DFT results

At the r2SCAN+rVV10 with HSE06 band edges level, InSe (0001) [P-6m2] covered by D03 LaMg3 (111) (remark: this method failed a lab check: a barrier's change between two metals on one substrate) shows an electron barrier of 0.759 eV and a hole barrier of 0.342 eV.
At the r2SCAN+rVV10 level, Fm-3m Ag(111) on Pnna GeAsSe(001) shows a shortest distance across of 2.68 Å and an interface dipole of 0.180 eV.
According to DFT-r2SCAN, trigonal Ca1 P2 Zn2 [P-3m1] has a bulk modulus of 74 GPa.
At the r2SCAN+rVV10 level, rhombohedral B (10-11) with a hexagonal BN (0001) overlayer shows a shortest distance across of 1.72 Å and an interface dipole of -1.13 eV.
At the r2SCAN+rVV10 level, monolayer ZrS2 on Pd(111) shows a unrelaxed work of separation of 1.55 J/m², a spacing of 2.00 Å, a work function of the contact of 5.30 eV and a change of vacuum level on adding the sheet of 0.163 eV.
According to r2SCAN+rVV10 with HSE06 band edges, cubic BP (110) covered by hexagonal V2AlC (0001) (remark: this method failed a lab check: a barrier's change between two metals on one substrate) has an electron barrier of 1.19 eV and a hole barrier of 0.765 eV.
According to HSE06+SOC, the junction between Al0.5625Ga0.4375As0.875Sb0.125 and In0.125Ga0.875As0.3125P0.6875 on GaAs(001) has an electron barrier from the first layer into the second of -0.0550 eV, a hole barrier from the first layer into the second of 0.162 eV, a calculated first layer's gap of 1.66 eV and a calculated second layer's gap of 1.77 eV.
At the r2SCAN+rVV10 level, tetragonal Si3Ge (110) [diamond structure (100)] with a tetragonal ZrH2 (101) overlayer, coincidence cell 4 shows a shortest distance across of 2.35 Å.
According to r2SCAN+rVV10 with HSE06 band edges, chalcopyrite AgInTe2 (110) on tetragonal BaTiO3 (210), coincidence cell 2 has a valence offset (film less substrate) of 2.39 eV and a conduction offset (film less substrate) of -0.0962 eV.
At the DFT-r2SCAN level, orthorhombic Mo1 Ti1 [Cmmm] shows a volume of 15.8 Å³/atom.
According to r2SCAN+rVV10, Pm-3m LaMg(100) on C2/c Ba2ZnO3(001) has a shortest distance across of 2.14 Å and an interface dipole of 1.54 eV.
According to HSE06+SOC, the junction between AlAsSb (37.5% Sb) and AlAs on GaAs0.625Sb0.375(001) has an electron barrier from the first layer into the second of -0.223 eV, a hole barrier from the first layer into the second of 0.492 eV, a calculated first layer's gap of 1.47 eV and a calculated second layer's gap of 1.74 eV.
At the r2SCAN+rVV10 level, C40 TaGe2 (0001) with a fcc Pt (111) overlayer shows a work of separation of 4.74 J/m², a shortest distance across of 2.52 Å and a contact potential of 1.25 eV.
According to r2SCAN+rVV10 with HSE06 band edges, tetragonal CuAlS2 (101) covered by L12 ScRh3 (110) (remark: this method failed a lab check: a barrier's change between two metals on one substrate) has an electron barrier of 1.73 eV and a hole barrier of 1.40 eV.
At the r2SCAN+rVV10 with HSE06 band edges level, a vertical PtSSe/PdSe2 heterostructure of monolayers (remark: this method failed a lab check: barrier for holes) shows a hole barrier from the lower sheet into the upper of 0.0348 eV.
At the r2SCAN+rVV10 level, monoclinic Bi2O3 (10-1) with a fcc Pd (100) overlayer shows a shortest distance across of 2.11 Å and an interface dipole of 0.992 eV.
At the HSE06+SOC level, the junction between GaSb and In0.5625Al0.4375As0.1875Sb0.8125 on GaSb(001) shows an electron barrier from the first layer into the second of 0.116 eV, a hole barrier from the first layer into the second of 0.157 eV, a calculated first layer's gap of 0.589 eV and a calculated second layer's gap of 0.862 eV.
According to r2SCAN+rVV10, tetragonal TiAl3 (112) with a cubic YH2 (110) overlayer has a work of separation of 1.57 J/m², a shortest distance across of 2.15 Å and a contact potential of -2.51 eV.
According to r2SCAN+rVV10, rhombohedral CuAlO2 (11-20) with a tetragonal Sn (100) overlayer (remark: this method failed a lab check: work of separation) has a work of separation of 0.740 J/m².
According to HSE06 with r2SCAN's spin-orbit shift, a vertical CaI2/HfS3 heterostructure of monolayers has a calculated lower sheet's gap of 1.94 eV and a calculated upper sheet's gap of 4.65 eV.
According to r2SCAN, without spin-orbit coupling, at 300 K, Ruddlesden-Popper Ba2SnO4 [I4/mmm] has a density-of-states mass of the electrons of 0.40 mₑ and a density-of-states mass of the holes of 5.87 mₑ.
According to r2SCAN+rVV10 with HSE06 band edges, a vertical GaS/PtTeSe heterostructure of monolayers has an electron barrier from the lower sheet into the upper of 0.956 eV.
At the r2SCAN+rVV10 level, cubic BaZrO3 (110) with a delafossite PtCoO2 (0001) overlayer, coincidence cell 2 shows a shortest distance across of 1.97 Å and an interface dipole of 1.24 eV.
At the r2SCAN with HSE06 band edges level, InGaAs2 (110) contacted by Mg (remark: this method failed a lab check: a barrier's change between two contacts on one III–V crystal; this method failed a lab check: a barrier's change between two nitrides or other such compounds on Si or Ge) shows an electron barrier of -0.203 eV and a hole barrier of 0.722 eV.
At the r2SCAN+rVV10 level, monolayer WSi2N4 on Cu(100) shows a unrelaxed work of separation of 0.495 J/m², a spacing of 2.88 Å, a work function of the contact of 4.60 eV and a change of vacuum level on adding the sheet of -1.05 eV.
According to revTPSS, tetragonal Ni1 Tb1 Ti1 [P4/nmm] has a volume of 18.9 Å³/atom.
At the HSE06+SOC level, the junction between SiGe (3.125% Ge) and SiGe (87.5% Ge) on Si(001) shows an electron barrier from the first layer into the second of 0.322 eV, a hole barrier from the first layer into the second of -0.885 eV, a calculated first layer's gap of 1.10 eV and a calculated second layer's gap of 0.534 eV.
According to r2SCAN+rVV10, cubic PbSe (110) with a cubic Ag3PO4 (110) overlayer has a work of separation of 1.02 J/m², a shortest distance across of 2.45 Å and an interface dipole of 0.181 eV.
At the r2SCAN+rVV10 level, cubic BaZrO3 (100) with a hexagonal CdSe (10-10) overlayer shows a work of separation of 0.641 J/m², a shortest distance across of 2.20 Å and an interface dipole of 2.52 eV.
At the r2SCAN+rVV10 with HSE06 band edges level, a vertical PtSeS/Cu2WS4 heterostructure of monolayers (remark: this method failed a lab check: barrier for holes) shows a hole barrier from the lower sheet into the upper of 0.305 eV.
At the r2SCAN+rVV10 level, P6/mmm YCu5(0001) on P-3m1 BaMg2Bi2(0001) shows a shortest distance across of 2.82 Å and an interface dipole of 1.12 eV.
At the DFT-r2SCAN level, tetragonal B1 Ta2 [I4/mcm] shows a net moment of 0.00 μB/atom.